Simulation summary

rev-vdW-DF2 predicts that loss of an H atom from surface-bound Mo((CH$_{3}$)$_{3}$CN)2(N(CH$_{3}$)$_{2}$)2, leaving Mo((CH$_{3}$)$_{3}$CN)2(CH$_{3}$NCH$_{2}$)(N(CH$_{3}$)$_{2}$)* and H* on Mo(110) with a 14.3 Si/nm² precoverage (1.75 nm² cell) (remark: this method puts whole depositions too far uphill; an adsorbed state may be short-lived; the surface itself rearranges) has a reaction energy (each species adsorbed separately) of -0.36 eV.
r2SCAN ΔSCF on r2SCAN+rVV10 geometries gives an N atom (in C8H24N4Ta; bonded to 2 C and Ta, and to In of the surface) of the adsorbed product of the step O-H* + Ta(NMe2)5 → O-Ta(NMe2)4* + HNMe2 on hydroxylated bixbyite In2O3(111), with 3.4 bridging OH per nm² (coverage 0.56 per nm²) (remark: not checked against measurements; the product may have lower forms) a core-level N 1s binding-energy shift (relative to N bonded to 2 C and Ta in gaseous Ta(NMe2)5, a mean over 5 such atoms) of -0.61 eV, an initial-state part of the N 1s shift (relative to N bonded to 2 C and Ta in gaseous Ta(NMe2)5, a mean over 5 such atoms) of 0.46 eV and a final-state (screening) part of the N 1s shift (relative to N bonded to 2 C and Ta in gaseous Ta(NMe2)5, a mean over 5 such atoms) of -1.07 eV.
LAK on r2SCAN+rVV10 geometries gives γ-InSe (R3m) with Ge on 2% of the In sites (3.4×10²⁰ cm⁻³) (bulk layered crystal, periodic array of neutral dopants, site beside 3 Se and 1 In (in its layer's upper half, along z), at the undoped r2SCAN+rVV10 lattice, site symmetry 3m, no spin-orbit coupling) (remark: not checked against measurements; another form is close in energy, and other methods may prefer it) a magnetic moment per dopant of 1 μB, a magnetic moment on Ge of 0.16 μB and a magnetic moment on Ge's neighbors of 0.37 μB.
B3LYP-D4/C-PCM with no outer waters gives the aqueous species Zr(HPO$_{4}$)(OH)(H$_{2}$O)$_{4}$⁺ (pentagonal bipyramidal, singlet, ligand bound by 2 phosphoryl O, protonated at phosphoryl O; ligand, in any protonation state: phosphate) a highest harmonic wavenumber of 3873 cm-1.
r2SCAN+rVV10//rev-vdW-DF2 gives Ni(CH2CHCH2)Cp adsorbed on Al/Ni-terminated NiAl(110) precovered with 10.7 H per nm² (0.94 nm² cell) (remark: the same calculation in rev-vdW-DF2 missed its lab check on clean surfaces) a formation energy (against Ni(CH2CHCH2)Cp(g)) of -0.61 eV and a change in adsorption energy from the clean surface (positive if weaker) of 0.06 eV.
G0W0@ωB97X-D3(BJ)//ωB97X-D3(BJ) predicts that gaseous Si(NMe2)2(OiPr) (name: bis(dimethylamido)(isopropoxo)silicon) (remark: not checked against measurements) has a binding energy of occupied level 25 (counted from the highest, with levels of like energy grouped) of 27.5 eV and a binding energy of occupied level 26 (counted from the highest, with levels of like energy grouped) of 30.6 eV.
HSE06 gives a Ge dangling bond backed by two Si and one Ge near the interface of SiO$_{2}$ on relaxed Si$_{0.5}$Ge$_{0.5}$(001) (0.9 Å into the Si0.5Ge0.5 from interface 1, total charge -1, reaction: Ge-H + H in a bond of the channel → bare Ge + H2) (remark: one path at one site in one model; the bonds that change differ from those named; this method missed its lab check) a forward barrier of 0.45 eV, a reverse barrier of 0.32 eV and a reaction energy (final less initial state) of 0.13 eV.
r²SCAN predicts that an O atom (bonded to 1 Ga and 2 Zn; 3.53 Å from the defect) at an O vacancy with one H 2.5 Å away (charge -1; as H on metal; the missing O was bonded to 1 Ga and 3 Zn; the metals nearest to the vacant site are Ga at 1.6 Å, Zn at 1.6 Å, Zn at 1.7 Å, Zn at 2.5 Å and Ga at 3.2 Å) in a-Ga-Zn-O (cation ratio Ga:Zn = 1:5) (remark: not checked against measurements; a learned potential made the glass; metals trap two of the electrons, and in HSE06 such forms are almost never as stable as charge +1; without the cell's charged background, about 0.2 eV higher per unit of positive charge; with the core hole its sign may differ) has an initial-state O 1s binding-energy shift (relative to its element's mean in the defect-free film) of -0.43 eV and an initial-state O 1s binding-energy shift (relative to the same atom without the defect) of -0.35 eV.
r2SCAN+rVV10 gives (Ge,Ce)-codoped Hf$_{0.5}$Zr$_{0.5}$O$_{2}$ in the non-polar Pbcn phase, with Ge on 3.12% and Ce on 3.12% of cation sites (stress-free, one quasi-random Hf15Zr15GeCeO64 cell) a volume per cation site of 36.44 Å³.
r2SCAN with semicore states gives a Ga atom (bonded to 4 O at 1.80 to 1.86 Å) in amorphous 1:2:1 indium-gallium-zinc oxide (defect-free, quenched sample 8) (remark: such values missed their lab check; a learned potential made the glass) a quadrupole coupling C_Q of ⁷¹Ga of -15.5 MHz.
r2SCAN+rVV10 gives polar orthorhombic (Pca21) HfO2 with Sc on 12.5% of the cation sites and compensating vacancies on 3.12% of the O sites ((111) film at +2% biaxial strain, one quasi-random Hf28Sc4O62 cell, uniform polarization reversal with the polar and spacer layers swapping roles) a mean travel of the anions relative to the cations of 0.471 Å and an effective charge of an anion over its travel of -1.95 e.
harmonic transition-state theory on r2SCAN+rVV10//rev-vdW-DF2 gives the dissociation step *Al(CH$_{3}$)F → *AlF + *CH$_{3}$ on the (111) facet of Pt (remark: the same calculation in rev-vdW-DF2 missed its lab check on barriers; a bond is so stretched that an adsorbate may be little more than its pieces) a log10 of the forward rate constant in s⁻¹ (200 °C) of 12.3, a log10 of the forward rate constant in s⁻¹ (300 °C) of 12.3 and a log10 of the forward rate constant in s⁻¹ (400 °C) of 12.4.
unimolecular rate theory on r2SCAN-D4//PBE0-D3(BJ) predicts that gaseous CH3C(CH3)NCHCH2 (10 Pa in 100 Pa of N2) (remark: the same calculation in ωB97M-V missed its lab check on main-group rates; faster routes may be missing) has a log10 of an upper bound on the total one-step unimolecular decomposition rate in s⁻¹ (100 °C) of -28.4, a log10 of an upper bound on the total one-step unimolecular decomposition rate in s⁻¹ (200 °C) of -18.2, a log10 of an upper bound on the total one-step unimolecular decomposition rate in s⁻¹ (300 °C) of -11.6, a log10 of an upper bound on the total one-step unimolecular decomposition rate in s⁻¹ (400 °C) of -7.0 and a temperature at which an upper bound on the total one-step unimolecular decomposition rate reaches 0.01 s⁻¹ of 555 °C.
r2SCAN+rVV10 predicts that a cluster of 5 magnesium atoms on hydroxylated monoclinic HfO$_{2}$($\bar{1}$11) with terminal and bridging OH densities of 2.3 and 2.3 per nm² (lowest form found, unreacted with the surface) (remark: this method missed its lab check; may include a change of the surface itself) has an energy to detach one atom as an isolated adatom of 0.20 eV.
LAK with a full core hole on r2SCAN geometries gives an O atom (neighbours Ga at 1.90 Å (which has 4 O), Ga at 1.93 Å (5 O), In at 2.06 Å (4 O); 2.32 Å from the defect) at an O vacancy (charge +2; the missing O was bonded to 1 In, 1 Ga and 1 Zn; nearest metals Ga at 2.1 Å, In at 2.4 Å, Zn at 2.4 Å, Zn at 2.8 Å and In at 3.2 Å) in amorphous InGaZnO4 of low density (5.24 g/cm³) (remark: such values missed their lab check; a learned potential made the glass) a shift of the onset of the O K-edge absorption (relative to the same atom without the defect) of -0.57 eV and a shift of the centroid of the O K-edge absorption (relative to the same atom without the defect) of -0.49 eV.
HSE06 predicts that a Si vacancy with added 3 H near the interface of nitrided SiO2 on 4H-SiC(11-20) (2.2 Å into the 4H-SiC from interface 1) (remark: one site in one model; the defect moves or rebonds away from this site; includes a wider rearrangement of the stack; not checked against measurements) has a binding energy (positive if bound) relative to 3 separate atoms of interstitial H 6.8 Å into the 4H-SiC (Fermi level at mid-gap of 4H-SiC) of 11.42 eV.
r²SCAN predicts that TiSi$_{2}$ (titanium disilicide) in P6$_{2}$22 (C40 structure, in tension along [10-10], other stresses relaxed) has a true tensile stress (at 15% tensile strain) of 21.9 GPa.
LDA gives Mg/Nb co-substituted Pca2₁ ZrO$_{2}$ (Mg on 6.25% of cation sites, Nb on 12.5% of cation sites) (stress-free, one quasi-random Zr26Nb4Mg2O64 cell, uniform polarization reversal through the tetragonal structure) (remark: the same calculation in r2SCAN+rVV10 missed its lab check; real films switch at far lower fields) an intrinsic coercive field from the path's steepest slope (forward) of 7.7 MV/cm and an intrinsic coercive field from the path's steepest slope (backward) of 10.6 MV/cm.
G0W0@ωB97X-D3(BJ)//ωB97X-D3(BJ) predicts that gaseous PCl2(SH) (name: dichloro(sulfanyl)phosphine) (remark: not checked against measurements) has a binding energy of occupied level 10 (counted from the highest, with levels of like energy grouped) of 23.7 eV, a binding energy of occupied level 11 (counted from the highest, with levels of like energy grouped) of 25.5 eV and a binding energy of occupied level 12 (counted from the highest, with levels of like energy grouped) of 26.9 eV.
r2SCAN+rVV10 predicts that Mo adatom on free-standing monolayer MoSi$_{2}$N$_{4}$ (remark: not checked against measurements) has a binding energy of the free neutral atom to the sheet (positive if bound) of 0.27 eV.
r2SCAN on HSE06 geometries predicts that Cr incorporated on the Al sublattice in wurtzite aluminum nitride (charge +2, spin 1/2, about Cs symmetry, nucleus: Al with 4 N at 1.87 to 1.97 Å, 3.16 Å from the atom with the most spin, mean of 2 alike) (remark: the isotropic part lacks core polarization) has an isotropic ²⁷Al hyperfine coupling a of 14.8 MHz and an axial ²⁷Al hyperfine coupling b (A∥ = a + 2b) of 1.50 MHz.
r²SCAN predicts that cleavage along the (10$\bar{1}$0) plane of TaN (tantalum nitride) in P$\bar{6}$2m (ε-phase structure, cut between atomic planes 1.50 Å apart, with Ta and N outermost on one side and Ta on the other) (remark: r2SCAN probably overstates the clean faces' magnetism) has a rigid separation energy (at a rigid opening of 0.15 Å) of 0.271 J/m², a rigid separation energy (at a rigid opening of 0.3 Å) of 0.916 J/m², a rigid separation energy (at a rigid opening of 0.45 Å) of 1.735 J/m², a rigid separation energy (at a rigid opening of 0.51 Å) of 2.080 J/m², a rigid separation energy (at a rigid opening of 0.6 Å) of 2.597 J/m² and a rigid separation energy (at a rigid opening of 0.8 Å) of 3.680 J/m².
r2SCAN on HSE06 geometries gives Pt on Hf's site in HfZrO4 in Pc (polar orthorhombic phase, Hf and Zr in alternate (001) planes, charge +1, spin 1/2, about C1 symmetry, nucleus: Hf with 7 O at 2.01 to 2.43 Å, 2.43 Å from the atom with the most spin) (remark: hardly checked against measurements for such a metal; the isotropic part lacks core polarization) an isotropic ¹⁷⁷Hf hyperfine coupling a of -5.06 MHz and an axial ¹⁷⁷Hf hyperfine coupling b (A∥ = a + 2b) of -0.23 MHz.
r²SCAN predicts that an O atom (bonded to 3 Ga; 2.98 Å from the defect) at interstitial H (charge -1; as H on metal; nearest metals Ga at 1.6 Å, Ga at 2.6 Å, Ga at 2.7 Å, Ga at 2.8 Å and Zn at 2.9 Å) in amorphous Ga-Zn oxide (Ga:Zn = 5:1) (remark: such values missed their lab check; a learned potential made the glass; usually not the lowest form at this charge) has a quadrupole coupling C_Q of ¹⁷O of 5.72 MHz and a field-gradient asymmetry η of 0.03.